{"compound": "Ti2CoPd5(111)", "space_group": "Pmmm", "method": "DFT (r2SCAN)", "work function [eV]": 4.47}
{"compound": "CaPrGe3(101)", "space_group": "Cmcm", "method": "DFT (r2SCAN)", "work function [eV]": 3.55}